Calculated properties

Formula & Symmetry & System & Method & Remark & Result \\
\hline
the reaction CH4* → CH3* + H* on Ni-terminated δ-Ni2Si(100) (axes b < a < c) precovered with 7.6 CH3 per nm² & - & 1.05 nm² cell & optB88-vdW//rev-vdW-DF2 & not checked against measurements; the layer rearranges into a higher form than its reference, and a lower one may exist; the search may have missed a lower arrangement of the layer & reaction energy (each species adsorbed separately) 1.68 eV \\
Hf2Si2O5N2 glass & - & reaction Hf-O + NH3 → Hf-NH2 + H-O of one molecule with one Hf-O bond, single representative site, Hf-O length 2.33 Å, attacked Hf coordination 5 O + 2 N, leaving O coordination 1 Si + 2 Hf, angles at O of 87 and 108 deg to the bond & r2SCAN on r2SCAN+rVV10 geometries & barely checked against measurements; a learned potential made the glass; other bonds change too; probably about 0.2 eV too low, to judge by coupled cluster on molecules; the search is unsure in glasses with a metal; includes the molecule's move from another atom, where it may react more easily; the attacked bond doesn't fully break & activation barrier (from the molecule's lowest state beside the bond) 1.44 eV \\
tetragonal STO & - & niobium–aluminum complex (Nb_Ti–Al_Ti), charge 0, atom: O with 1 Al at 1.92 Å, 1 Nb at 1.96 Å and 4 Sr at 2.74 to 2.82 Å, 1.9 Å from the defect & HSE06 ΔSCF on r2SCAN geometries & such values missed their lab check & core-level O 1s binding-energy shift (relative to the same site in the perfect crystal) 0.29 eV; core-level O 1s binding-energy shift (relative to the mean over O's sites in the perfect crystal) 0.30 eV \\
diamond (Fd-3m structure) in which aluminum substitutes for 1.56% of the carbon atoms (2.8×10²¹ impurities per cubic centimeter) & - & periodically doped with neutral impurities, r2SCAN cell parameters from before doping, excluding SOC & LAK on r2SCAN geometries & not checked against measurements; its carriers are neither clearly free nor bound & magnetic moment per dopant 0.28 μB; magnetic moment on Al 0.03 μB; magnetic moment on Al's neighbors 0.09 μB \\
bare (0001)-oriented β-Si3N4 surface & - & C atom (bonded to 3 H and C; 3.5 Å above the adsorbate-free surface's top heavy atom; one of 3 alike) of intact adsorbed SiH2(NEt2)2, coverage 0.67 × 10¹⁴ cm⁻² & r2SCAN ΔSCF on r2SCAN+rVV10 geometries & not checked against measurements; the surface is metastable, as it has a lower form; partly dissociated, with a bond stretched by over 18%; at best metastable, as a reacted form is lower & core-level C 1s binding-energy shift (relative to C bonded to 3 H and C in gaseous SiH2(NEt2)2) 0.60 eV; initial-state part of the C 1s shift (relative to C bonded to 3 H and C in gaseous SiH2(NEt2)2) 1.46 eV; final-state (screening) part of the C 1s shift (relative to C bonded to 3 H and C in gaseous SiH2(NEt2)2) -0.86 eV \\
CH3CH(CH2)NC(CH3)NCH(CH3)CH3* → CH3CH(CH2)NC(CH2)NCH(CH3)CH3* + H* on the Ni/Si-terminated NiSi(010) surface (lattice parameters b < a < c) & - & - & rev-vdW-DF2 & this method missed its lab check & activation barrier from the adsorbed reactant 0.74 eV \\
vapor-phase conversion of Al(CH3)2Cl and SiH2I2 into Al(CH3)2I and SiH2ClI by exchange of ligands & - & - & ωB97M-V//ωB97X-D3(BJ) & - & Eckart tunneling factor at the highest transition state (100 °C) 1; Eckart tunneling factor at the highest transition state (200 °C) 1; Eckart tunneling factor at the highest transition state (300 °C) 1; Eckart tunneling factor at the highest transition state (400 °C) 1 \\
amorphous SiO2 with one OH group to six Si (modelled as Si36O75H6) & - & one NO molecule, at one cell's lowest site, centred 3 Å from the nearest atom of the undisturbed glass, closest contact N to O 3.00 Å, at rest & r2SCAN+rVV10 & the glass is a bond-switching model; the search can miss sites where the gas takes an electron or reacts & Bader charge of the molecule -0.01 e; share of the free molecule's spin that stays on it 0.97; bond length in the molecule 1.164 Å; largest displacement of an atom of the glass 0.97 Å; strain energy of the glass 0.02 eV \\
amorphous indium gallium zinc oxide with an atomic ratio of In:Ga:Zn = 3:1:1 & - & Ga atom (neighbours O at 1.88, 1.99, 2.03 and 2.06 Å; H at 1.58 Å; nearest metal Zn at 2.92 Å; 1.58 Å from the defect) at an O vacancy holding one H (charge +1; as H on metal; the missing O was bonded to 1 In and 2 Ga; nearest metals Ga at 1.9 Å, Ga at 2.2 Å, In at 2.8 Å, In at 3.4 Å and In at 3.5 Å) & HSE06 ΔSCF on r2SCAN geometries & not checked against measurements; a learned potential made the glass; without the cell's charged background, about 0.2 eV higher per unit of positive charge & core-level Ga 2p binding-energy shift (relative to its element's mean in the defect-free film) -0.39 eV \\
cubic Y2O3 & Ia-3 & Hf on Y's site next to a vacancy of O, in its lowest form at each charge & DD-r2SCAN & not checked against measurements & lowest principal value of the elastic dipole (positive if it expands the crystal) (charge +1, Fermi level at the valence band top) -8.3 eV; middle principal value of the elastic dipole (positive if it expands the crystal) (charge +1, Fermi level at the valence band top) -6.4 eV; highest principal value of the elastic dipole (positive if it expands the crystal) (charge +1, Fermi level at the valence band top) -4.2 eV \\
gaseous MoCl3(OMe) & - & name: trichloro(methoxo)molybdenum & G0W0@ωB97X-D3(BJ)//ωB97X-D3(BJ) & not checked against measurements & binding energy of occupied level 19 (counted from the highest, with levels of like energy grouped) 23.1 eV; binding energy of occupied level 20 (counted from the highest, with levels of like energy grouped) 24.7 eV; binding energy of occupied level 21 (counted from the highest, with levels of like energy grouped) 31.4 eV \\
the reactant complex of the gas-phase ligand exchange WH3(O)Cl + AlH3 → WH4(O) + AlH2Cl & - & singlet & ωB97X-V & - & W-Cl distance (bond that the reaction breaks) 2.27 Å; W-Cl Mayer bond order (bond that the reaction breaks) 1.16; Al-H distance (bond that the reaction breaks) 1.75 Å; Al-H Mayer bond order (bond that the reaction breaks) 0.51; W-H distance (bond that the reaction forms) 1.97 Å; W-H Mayer bond order (bond that the reaction forms) 0.39 \\
a-InGaO (In:Ga = 2:1) & - & O atom (of those within 4 Å) whose 1s level changes most at an O vacancy (charge +2) & LAK ΔSCF on r2SCAN geometries & not checked against measurements; a learned potential made the glass; without the cell's charged background, about 0.2 eV higher per unit of positive charge; some sites aren't minima in HSE06; some sites include a lasting rearrangement of the glass & core-level O 1s binding-energy shift (relative to its element's mean in the defect-free film, mean over the 6 sites where it's bonded to 3 In and 1 Ga) 0.13 eV; core-level O 1s binding-energy shift (relative to its element's mean in the defect-free film, mean over the 4 sites where it's bonded to 1 In and 2 Ga) 0.67 eV \\
diamond cubic silicon & Fd-3m, cubic & beryllium at an interstitial site, charge +1, spin 1/2, about D3d symmetry, nucleus: Si with 1 Be at 2.30 Å and 4 Si at 2.35 to 2.43 Å, 2.3 Å from the atom with the most spin, mean of 6 alike & PBEsol on HSE06 geometries & the isotropic part lacks core polarization & isotropic ²⁹Si hyperfine coupling a 3.90 MHz; axial ²⁹Si hyperfine coupling b (A∥ = a + 2b) -1.12 MHz \\
RuTi & Pm-3m, cubic & tantalum diffusing by the vacancy mechanism, Ta on an Ru site next to an Ru vacancy, the lowest-energy complex having Ta shifted to Ti's site, μ limits set by elemental references or spontaneous vacancies, other phases excluded & RPBE on r2SCAN geometries & the same calculation in r2SCAN missed its lab check; an upper bound; diffusion in real samples may be far faster & activation energy of diffusion with equilibrium vacancies (Ru-rich) 6.40 eV; activation energy of diffusion with equilibrium vacancies (Ti-rich) 4.92 eV \\
molybdenum monocarbide & P-6m2, hexagonal & Mn dissolved, chemical potentials bounded by the elemental phases or spontaneous vacancy formation, competing compounds not considered & r²SCAN & this method missed its lab check & equilibrium activation energy of diffusion by Mo vacancies, from its most stable site (Mo-rich) 8.66 eV; equilibrium activation energy of diffusion by C vacancies, from its most stable site (Mo-rich) 6.97 eV; equilibrium activation energy of diffusion by Mo vacancies, from its most stable site (C-rich) 8.23 eV; equilibrium activation energy of diffusion by C vacancies, from its most stable site (C-rich) 8.25 eV \\
4H-silicon carbide & - & titanium–germanium complex (Ti_Si–Ge_Si), 4H polytype, charge 0, on the Si site with 4 C at 1.89 to 1.90 Å and the Si site with 4 C at 1.88 to 1.89 Å, atom: Ge with 4 C at 1.95 to 1.97 Å, part of the defect & r²SCAN & - & Bader charge of Ge (ground state) 1.49 e \\
silicon at the coincidence interface joining Ru(0001) to a graphene bilayer & - & one solute atom per 0.82 nm², matched at 13:16 surface cells, rotated by 13.9°, graphene strained by -1% and -1% & r2SCAN+rVV10 & not checked against measurements; an idealized interface, with no sites tried inside the graphene & free-surface segregation energy from a substitutional site in bulk Ru (negative if bound) (solute on the Ru fracture surface) -1.25 eV \\
threefold-coordinated C atom with one dangling bond and three Si neighbours, near the interface between Al2O3 and 4H-SiC(0001) & - & 0.9 Å into the 4H-SiC from interface 2, the C face, (000-1), of 4H-SiC against Al2O3, total charge +1, reaction: C-H → bare C + H in a nearby bond & HSE06 + transition-state theory with a kT/h prefactor & one path at one site in one model; the bonds that change differ from those named; this method missed its lab check & log10 of the zero-point-corrected reverse rate per second (at 125 °C) -18.4; log10 of the zero-point-corrected reverse rate per second (at 400 °C) -5.4 \\
aluminum & Fm-3m, cubic & substitutional Ir on the Al site at the 1/2⟨110⟩ 60° dislocation, b = 1/2⟨110⟩, line direction ⟨110⟩, slip plane (111), defect spacing of 8.5 Å along the line & GGA-PBEsol & the same calculation in r2SCAN missed its lab check & binding energy to the dislocation (positive if they attract) 0.31 eV \\
bare Ta(110) & - & ordered monolayer of the thiol C6HF5S (R-SH → RS* + ½ H2, R = pentafluorophenyl), 3.26 molecules per nm², 2 per cell & optB88-vdW on rev-vdW-DF2 geometries & this kind of calculation missed its lab check; such changes were mostly too negative; noisy by about 0.05 eV; a ring has leant over, and binds through its carbons & change in work function on coating 0.56 eV \\
hydroxylated anatase TiO2(001) surface (4.7 terminal OH/nm²) & - & surface O atom (bonded to 2 Ti, and to Hf of the adsorbate; 1.1 Å below the adsorbate-free surface's top heavy atom) beside intact adsorbed Hf(OMe)4, coverage 0.78 × 10¹⁴ cm⁻² & r2SCAN ΔSCF on r2SCAN+rVV10 geometries & its lab check passed, but had no case like this; the real surface's full reconstruction is left out & core-level O 1s binding energy (from the vacuum level of the adsorbate-free surface, calibrated to one measured line) 536.31 eV; core-level O 1s binding-energy shift (relative to the substrate's own line) 0.65 eV; initial-state part of the O 1s shift (relative to the substrate's own line) 0.23 eV; final-state (screening) part of the O 1s shift (relative to the substrate's own line) 0.42 eV \\
cobalt monosilicide & P213, cubic & nitrogen atoms inserted at random interstitial positions, 3.1 per 100 host sites, ferromagnetic initial configuration & GGA-PBEsol & - & shortest distance from N to the nearest N 2.82 Å; shortest distance from N to the nearest Co 1.81 Å; shortest distance from N to the nearest Si 1.69 Å; shortest distance from Co to the nearest Co 2.47 Å; shortest distance from Co to the nearest Si 2.15 Å; shortest distance from Si to the nearest Si 2.37 Å \\
polar orthorhombic (Pca21) HfO2 with Mg on 3.12% of the cation sites, compensating vacancies on 1.56% of the O sites and uncompensated vacancies on 1.56% of the O sites & - & stress-free, one quasi-random Hf31MgO62 cell, uniform polarization reversal through the tetragonal structure & DFT-LDA & the same calculation in r2SCAN+rVV10 missed its lab check; real films switch at far lower fields & intrinsic coercive field from the path's steepest slope (forward) 16.1 MV/cm; intrinsic coercive field from the path's steepest slope (backward) 14.5 MV/cm \\
splitting of HCOOH* into HCO* and OH* on the (321) face of molybdenum with preadsorbed fluorine at 10.8 × 10¹⁴ cm⁻² & - & 1.11 nm² surface supercell & harmonic transition-state theory on optB88-vdW//rev-vdW-DF2 & the same calculation in rev-vdW-DF2 missed its lab check on clean surfaces' barriers & log10 of the forward rate constant in s⁻¹ (200 °C) 7.3; log10 of the forward rate constant in s⁻¹ (300 °C) 8.1; log10 of the forward rate constant in s⁻¹ (400 °C) 8.6 \\
a-SiO2 (4.1 Si-CH3/nm²) & - & surface O atom (bonded to Si; 4.1 Å below the adsorbate-free surface's top heavy atom) beside intact adsorbed OH, coverage 0.69 × 10¹⁴ cm⁻² & r2SCAN ΔSCF on r2SCAN+rVV10 geometries & its lab check passed, but had no case like this; one small patch, and a learned potential made the glass; at best metastable, as a reacted form is lower; a bond of the surface opens; about the mean of a spin-split line & initial-state part of the O 1s shift (relative to the substrate's own line) 0.84 eV \\
K_Cu substitutional defect in amorphous Cu50Ta50 & - & averaged over sites & RPBE on r2SCAN geometries & not checked against measurements; a learned potential made the glass; some hops differ from the host atom's; only 2 sites gave a value; sites were chosen for an easy hop of the host's atom & binding energy to a neighbouring Cu vacancy (positive if they attract) 0.78 eV \\
Si substituting for Ru at the coincidence interface of RuAl(110) with Si-terminated 3C-SiC(111) & - & one solute atom per 1.64 nm², matched at 13:20 surface cells, rotated by 16.1°, SiC strained by 0.8% and -1.3% & RPBE & the same calculation in r2SCAN missed its lab check; an idealized interface, with no sites tried inside the SiC; includes a transfer of charge that parted faces wouldn't have & Rice-Wang change in the work of separation per solute atom (negative if embrittling) (solute on the SiC fracture surface) -0.52 eV \\
a-GaZnO (Ga:Zn = 1:1) & - & O atom (bonded to 1 Ga and 2 Zn; 3.89 Å from the defect) at an O vacancy holding two H (charge +2; as one H on metal and a hydroxyl; the missing O was bonded to 2 Ga and 1 Zn; nearest metals Ga at 1.9 Å, Ga at 1.9 Å, Ga at 3.5 Å, Zn at 3.8 Å and Ga at 3.8 Å) & HSE06 on r2SCAN geometries & such values missed their lab check; a learned potential made the glass; includes a lasting rearrangement of the glass & quadrupole coupling C_Q of ¹⁷O 5.86 MHz \\
amorphous indium gallium zinc oxide with an atomic ratio of In:Ga:Zn = 1:4:1 & - & O atom (bonded to 3 Ga and 1 Zn; 2.85 Å from the defect) at an O vacancy holding two H (charge +2; as one H on metal and a hydroxyl; the missing O was bonded to 1 In, 1 Ga and 1 Zn; nearest metals Ga at 2.1 Å, Zn at 2.2 Å, In at 2.7 Å, Ga at 2.8 Å and Zn at 3.1 Å) & r²SCAN & such values missed their lab check; a learned potential made the glass & quadrupole coupling C_Q of ¹⁷O 3.96 MHz; field-gradient asymmetry η 0.86 \\
surface-hydroxylated bixbyite-structured In2O3(111) bearing 3.4 bridge-bonded OH per nm² & - & C atom (in C9H17N2Zr; bonded to H, 2 C and Zr; one of 5 alike) of the adsorbed product of the step O-H* + ZrCp(NMe2)3 → O-Zr(C5H5)(NMe2)2* + HNMe2, coverage 0.56 × 10¹⁴ cm⁻² & HSE06 ΔSCF on r2SCAN+rVV10 geometries & its lab check passed, but had no case like this; the product may have lower forms & core-level C 1s binding energy (from the vacuum level of the adsorbate-free surface, calibrated to one measured line) 289.62 eV \\
the reaction Pt(acac)2* + O* → Pt(acac)* + CH3C(O)2CHC(CH3)O* on Pt(111) & - & acac: acetylacetonate & harmonic transition-state theory on optB88-vdW//rev-vdW-DF2 & the same calculation in rev-vdW-DF2 missed its lab check on barriers; the saddle is only one stage's, and another may be higher; DFT didn't follow the whole path & log10 of the forward rate constant in s⁻¹ (200 °C, per site at unit coverages) -5.8; log10 of the forward rate constant in s⁻¹ (300 °C, per site at unit coverages) -2.8; log10 of the forward rate constant in s⁻¹ (400 °C, per site at unit coverages) -0.6; log10 of the backward rate constant in s⁻¹ (300 °C, per site at unit coverages) 2.8 \\